First-principles data

With PBEsol, we obtain for F atom adsorption on the (110) surface of W (Im-3m) (F adsorbed in the middle of the terrace on unreconstructed vicinal (5 4 -1), binding to 2 terrace W, 11.6 Å wide terraces, one F every 8.2 Å along the [1-11] step direction) a perpendicular distance d_⊥ above the bulk-terminated terrace of 1.62 angstrom and a closest F-W contact of 2.12 angstrom.
With rev-vdW-DF2, we obtain for Ti(C6H6)2 adsorbed on the C6H6-precovered, Si-terminated C54-TiSi2(111) surface (1.7 C6H6/nm²) (surface cell area 1.82 nm²) (remark: this method missed its lab check on clean surfaces) an E_ad (negative = bound) of -1.25 eV.
With r2SCAN+rVV10//rev-vdW-DF2, we obtain for Al(C2H5)Cl* → Al(C2H5)* + Cl* on D0₂₃-ZrAl3(110), Al-terminated (remark: this method puts whole depositions too far uphill) a reaction energy for separately adsorbed reactants and products of -0.12 eV.
With HSE06, we obtain for the complex formed by nitrogen incorporated on the oxygen sublattice and a silicon-on-hafnium antisite defect (N(O)–Si(Hf)) in HfSiO4 (I41/amd) (minimum-energy configuration at every charge state) (remark: not checked against measurements) a min eig(P_ij), elastic dipole tensor, q = +1, E_F − E_VBM = 0 (positive for expansion) of -17.9 eV, a P_2 (principal elastic dipole components ordered P_1 ≤ P_2 ≤ P_3, positive = expansive), q = +1, E_F = E_VBM of -14.9 eV and a P_max(q = +1, E_F = E_VBM), largest eigenvalue of the elastic dipole tensor (positive = expansion) of 0.0 eV.
Calculations on the reaction MoO2(acac)2* → MoO2(acac)* + acac* on Mo(321) precovered with 16.2 B per nm² (1.67 nm² cell, acac: acetylacetonate) with rev-vdW-DF2 (remark: this method missed its lab check on clean surfaces' barriers; the barrier may be too high, as the path starts above the reactants' lowest state) yield a forward barrier E_a,fwd, referenced to the adsorbed reactant of 1.43 eV and an apparent activation barrier, referenced to the gas-phase reactant of -2.74 eV.
Calculations on surface-bound atomic oxygen on ruthenium (10-10) (adsorbate density 10.1 O nm⁻² (7/cell), lowest-energy position of the weakest-bound atom, remaining adsorbates on the surface) with rev-vdW-DF2 yield a lowest of the three vibrational frequencies of O (host atoms fixed) of 337 cm^-1, a wavenumber ν̃ of the second highest of three localised oxygen vibrations in a static lattice of 407 cm^-1 and a highest of the three O normal-mode frequencies in a rigid host of 543 cm^-1.
Calculations on the H-decorated V_O near the interface between amorphous HfO2 and monolayer WS2 (depth in a-HfO2 = 1.1 Å, relative to interface 1) with TASK (remark: one site in one model; one charge is only metastable; the passivant doesn't stay bonded at the defect; the same calculation in HSE06 missed its lab check) yield an E_t − E_V (+2/+1, ML WS2) of -0.31 eV.
With HISS, we obtain for hydrogen interstitial (H_i) in amorphous In-Ti oxide with In:Ti = 5:1 (155-atom supercell, sample 1, E_F at the CBM, referenced to ½H2) (remark: a learned potential made the glass; not checked against measurements) a formation energy at the most stable site in charge state +1 of -1.20 eV and a lowest formation energy over sites at charge -1, considering only hydride configurations at -1 of 0.08 eV.
With HSE06 on r2SCAN geometries, we obtain for an In atom (bonded to 6 O; to 5 O without the defect; 2.56 Å from the defect) at interstitial H (charge -1; as a hydroxyl; nearest metals In at 2.6 Å, In at 2.6 Å, In at 2.7 Å, In at 2.7 Å and In at 3.1 Å) in non-crystalline In-Ga oxide of metal composition In:Ga = 3:1 (remark: such values missed their lab check, which had only other elements; a learned potential made the glass; metals trap two of the electrons, and in HSE06 such forms are almost never as stable as charge +1; includes a lasting rearrangement of the glass) a ¹¹⁵In nuclear quadrupole coupling constant (C_Q) of 261 MHz.
Calculations on the elementary step SiH3Cl* → SiH3* + Cl* on TaSi2(10-12) (Si termination) with CH3O pre-adsorbed at 7.9 per nm² (surface cell area 1.53 nm²) with optB88-vdW//rev-vdW-DF2 (remark: the same calculation in rev-vdW-DF2 missed its lab check on clean surfaces' barriers; the layer has a lower arrangement that the search missed; the surface itself rearranges; the search may have missed a lower arrangement of the layer; may include a further rebuilding of the surface; any barrier to entering the layer is left out; no saddle, and the path may rise further) yield an E_a,app along the proposed path (gas-phase reactant as reference) of 0.03 eV.
With PBEsol, we obtain for the band of the rock of CH3 bonded to N (mixed with the antisymmetric deformation of CH3 bonded to N; the highest in wavenumber of 3 such; one mode per cell) at the reacting site after the step Si-H* + Mo(NtBu)2(NMe2)2 → Si-Mo(NtBu)2(NMe2)* + HNMe2 on Si(100)-(2×1), with one H on each dimer atom (1.2 nm² cell) (remark: not checked against measurements; the product may have lower forms; rough, from few k-points) an infrared intensity per cell, sum of the two in-plane polarizations of 21 km/mol.
With r2SCAN+rVV10, we obtain for the band of the Mo-O stretch of O bonded to Mo (mixed with the Si-O stretch of O bonded to Mo and Si; the lower in wavenumber of 2 such; one mode per cell) at the reacting site after the step O-MoOCl3* + H → O-MoOCl2* + HCl (earlier: MoOCl4 binds at O-H and loses Cl as HCl) on α-cristobalite SiO2(101) surface with 4.9 single silanol groups per nm² (cell area 1.6 nm²) (remark: not checked against measurements; the product may have lower forms) a surface-normal component of the infrared intensity per cell of 370 km/mol.